Simulation summary

CuGeNbO5 (P3), no spin by r²SCAN → mass per unit volume 5.64 g/cm^3, cohesive energy of the solid 5.53 eV per atom
cubic AlMn2Nb (Fm-3m) by r²SCAN → mass per unit volume 6.34 g/cm^3, ΔE vs. competing phases -6 meV per atom, cohesive energy of the solid 4.35 eV per atom, density of states at the Fermi level 0.73 per eV per atom